Computed values

At the r²SCAN level, SrNb6O16 (Amm2) shows a volume of 13 Å³ per atom.